HfAu5 [C2/m] by DFT-r2SCAN → mean atomic volume 18.0 Å^3/atom
ZnO (zinc monoxide) [I4/m], (110) slab, film 11.6 angstroms in thickness by DFT-HSE06 → nearest-neighbor distance averaged over all atoms 1.909 Å, extent of the slab's atomic coordinates along the surface normal 9.558 Å, shortest interatomic distance 1.887 Å